Crystal & Symmetry & Method & Remark & Energy relative to the composition-weighted average of Cs₄Sb₂O₅ and Cs₄Bi₂O₅ in their Cm forms [meV/atom] \\
\hline
Cs₄BiSbO₅ & No. 8 & optB88-vdW & doubtful: the cell and its end members may not have kept one structure & -2.579 \\